Simulation summary

We ran r2SCAN+rVV10 on La2AuO2 in I4/mmm and found that its density is 8.07 g/cm³, its cohesive energy is 6.37 eV/atom and its states at Fermi level is 0.282 per eV per atom.
When Cu2TiGeS4 in Cm is calculated with r2SCAN, the net moment is 0.00 μB/atom.
We ran PBE-D4 on SiO2 (ATO, 330 K, 4 bar) (xenon as the only adsorbate) and found that its barrier through the crystal is 0.599 RT and its log10 of the Henry constant in mmol/(g bar) is 2.13.
We ran r2SCAN on CsBaPd4As4 in P4/mmm and found that its energy of formation is -0.65 eV/atom.
When Tl3SbTeS2 in P212121 is calculated with HSE06+D3, the volume is 28.6 Å³/atom.
When LaNi2P2 in I4/mmm is calculated with r2SCAN, the density is 6.60 g/cm³, the energy above competing phases is 14 meV/atom, the cohesive energy is 5.06 eV/atom and the states at Fermi level is 0.61 per eV per atom.
We ran r2SCAN on BAs:Be ([Be] = 10^17.7 cm⁻³, growth temperature 900 °C, anion share 1) and found that its log10 of the holes per cm³ is 17.58, its acceptor level is 0.0464 eV, its log10 of the solubility per cm³ is 19.52 and its supersaturation is -0.716 eV.
When sodium hexachlororhodate (Na3RhCl6) in P-31c is calculated with r2SCAN, the net moment is 0.00 μB/atom.
When Hf2CuSb3 in P-4m2 is calculated with PBE, the density is 9.89 g/cm³, the energy above competing phases is 37 meV/atom, the cohesive energy is 4.42 eV/atom and the states at Fermi level is 0.56 per eV per atom.
We ran r2SCAN on Ag2ZrF6 in Pmn21 and found that its volume is 14.4 Å³/atom.
We ran r2SCANh on TlCuSc2Se4 in R3m and found that its volume is 23.5 Å³/atom.
When the TiIrPt2 (0 0 1) surface in P4/nmm is calculated with r2SCAN, the work function is 4.94 eV.
When KYb3Si5 in Cmcm (spin polarisation off) is calculated with r2SCAN+rVV10, the energy of formation is -0.53 eV/atom.
We ran HSE06+D3 on Be2SiAs2I2 in P-4m2 and found that its calculated band gap is 1.77 eV.
When NbReO6 in C2 is calculated with r2SCAN+rVV10, the energy of formation is -2.19 eV/atom.
We ran r2SCAN+rVV10 on Ir4Cd2B3 in Imm2 and found that its net moment is 0.00 μB/atom.